At the AM05 level, a neutral Rb vacancy in antifluorite Rb2S (space group Fm-3m) (24-atom cell) shows a total spin moment per cell of 0.998 μB and a maximum atom-resolved spin moment of 0.137 μB. According to r²SCAN+rVV10, a substitutional Pb impurity at the Sb site in skutterudite iridium triantimonide (1-in-24 replacement) (remark: doubtful) has a total spin moment per cell of 0.081 μB and a maximum atom-resolved spin moment of 0.008 μB. According to DFT (LDA), a neutral missing Ga atom (site 2 of 5) in InGa5N6 (space group Pm) (24 atoms/cell) has a total spin moment per cell of 2.996 μB and a maximum atom-resolved spin moment of 0.262 μB. According to DFT-PBE, Ta substituting for Hf (site 1 of 2) in Hf3ZrO8 (space group P-4m2) (8.33% Ta) has a total spin moment per cell of 0.998 μB and a maximum atom-resolved spin moment of 0.685 μB. According to r²SCAN+D3(BJ), a substitutional Cd impurity at the Ga site (site 2 of 3) in In2Ga3AlN6 (space group P3m1) (Cd doping level: 16.7%) (remark: doubtful: the moment doesn't fit the electron count, so bands are partly filled on this k-mesh) has a total spin moment per cell of 0.888 μB and a maximum atom-resolved spin moment of 0.327 μB. According to DFT (LDA), a neutral missing N atom in gallium nitride (36 atoms/cell) (remark: doubtful) has a total spin moment per cell of 0.334 μB and a maximum atom-resolved spin moment of 0.022 μB. At the r²SCAN+rVV10 level, a substitutional O impurity at the N site in Li2MnN2 (space group P-3m1) (1-in-18 replacement) (remark: doubtful: the moment doesn't fit the electron count, so bands are partly filled on this k-mesh) shows a total spin moment per cell of 26.13 μB and a maximum atom-resolved spin moment of 2.616 μB. According to PBEsol+U, Bi substituting for Ti (site 2 of 2) in BaSrTi2O6 (space group R3m) (12.5% Bi) (remark: doubtful) has a total spin moment per cell of 0.407 μB and a maximum atom-resolved spin moment of 0.077 μB. According to r²SCAN+D3(BJ), neutral antisite Bi on the Se sublattice in tetradymite-type Bi2Se2Te (35 atoms/cell) (remark: doubtful) has a total spin moment per cell of 0.500 μB and a maximum atom-resolved spin moment of 0.070 μB. At the DFT-PBE level, a neutral missing C atom in calcite-type cobalt carbonate (40 atoms/cell) (remark: doubtful: the moment doesn't fit the electron count, so bands are partly filled on this k-mesh) shows a total spin moment per cell of 1.89 μB and a maximum atom-resolved spin moment of 2.483 μB. At the optB88-vdW level, a substitutional Cl impurity at the S site in Ga2SeS (space group P6_3mc) (12.5% Cl doping, -1.5% biaxial strain in the (0001) plane) (remark: doubtful: the moment doesn't fit the electron count, so bands are partly filled on this k-mesh) shows a total spin moment per cell of 0.778 μB and a maximum atom-resolved spin moment of 0.058 μB. At the DFT-PBE level, a neutral missing N atom (site 3 of 4) in Ge2SiN4 (space group Cc) (28 atoms/cell) shows a total spin moment per cell of 0.993 μB and a maximum atom-resolved spin moment of 0.147 μB. At the LDA+U level, a substitutional Mg impurity at the Al site in LuGa2AlO6 (space group R3) (1-in-4 replacement) shows a total spin moment per cell of 0.998 μB and a maximum atom-resolved spin moment of 0.068 μB. According to DFT-PBEsol, a substitutional C impurity at the N site in germanium nitride (space group I-43d) (C doping level: 12.5%) (remark: doubtful: the moment doesn't fit the electron count, so bands are partly filled on this k-mesh) has a total spin moment per cell of 0.662 μB and a maximum atom-resolved spin moment of 0.166 μB. At the DFT-r2SCAN level, a neutral missing Mg atom in Mg3ZnO4 (space group Pm-3m) (32 atoms/cell) (remark: doubtful: the moment doesn't fit the electron count, so bands are partly filled on this k-mesh) shows a total spin moment per cell of 0.871 μB and a maximum atom-resolved spin moment of 0.058 μB. At the DFT-PBE level, a substitutional Al impurity at the Ge site in KAgGeF6 (space group F-43m) (1-in-4 replacement) shows a total spin moment per cell of 1 μB and a maximum atom-resolved spin moment of 0.202 μB. At the DFT-r2SCAN level, a substitutional Bi impurity at the S site (site 1 of 5) in Cd3Hg3S5Se (space group P3m1) (Bi doping level: 6.67%) (remark: doubtful: the moment doesn't fit the electron count, so bands are partly filled on this k-mesh) shows a total spin moment per cell of 0.654 μB and a maximum atom-resolved spin moment of 0.157 μB. According to revPBE, a neutral Si interstitial in GeSi15 (space group P3m1) (48-atom cell) (remark: doubtful) has a total spin moment per cell of 0.220 μB and a maximum atom-resolved spin moment of 0.030 μB. At the DFT-PBEsol level, In substituting for Zn in ZnGaAlO4 (space group Imma) (1 in 4) (remark: doubtful) shows a total spin moment per cell of 0.113 μB and a maximum atom-resolved spin moment of 0.009 μB. According to DFT-PBE, a substitutional Lu impurity at the Ca site in SrCaF4 (space group P4/mmm) (1-in-4 replacement) (remark: doubtful) has a total spin moment per cell of 0.111 μB and a maximum atom-resolved spin moment of 0.003 μB. According to DFT (LDA), In substituting for Cd in PbCdI4 (space group P3m1) (1 in 4) (remark: doubtful: the moment doesn't fit the electron count, so bands are partly filled on this k-mesh) has a total spin moment per cell of 0.535 μB and a maximum atom-resolved spin moment of 0.176 μB. According to PBE0, a neutral missing Mg atom (site 1 of 3) in Mg5CdO6 (space group C2/m) (24 atoms/cell) has a total spin moment per cell of 2 μB and a maximum atom-resolved spin moment of 0.448 μB. According to revTPSS, a substitutional Si impurity at the I site (site 4 of 4) in triclinic potassium iodate (Si doping level: 25%) has a total spin moment per cell of 0.989 μB and a maximum atom-resolved spin moment of 0.141 μB. At the DFT-PBE level, Si substituting for Al (site 2 of 2) in InAl2P3 (space group P3m1) (1 in 8) (remark: doubtful: the moment doesn't fit the electron count, so bands are partly filled on this k-mesh) shows a total spin moment per cell of 0.553 μB and a maximum atom-resolved spin moment of 0.067 μB.